{"formula": "amorphous HfO2 surface at a coverage of 6.7 F atoms per nm²", "case": "surface Hf atom (bonded to 7 O, and to F of the adsorbate; 3.7 Å below the adsorbate-free surface's top heavy atom) beside intact adsorbed ClF3, surface coverage 0.84 nm⁻²", "xc": "r2SCAN+rVV10", "remark": "one small patch, and a learned potential made the glass; the surface is metastable, as it has a lower form; partly dissociated, with a bond stretched by over 18%; at best metastable, as a reacted form is lower", "minimum Hf–O bond length [Å]": 2.07, "Hf-O bond length (max) [Å]": 2.46, "surface–adsorbate Hf–F bond length [Å]": 2.14}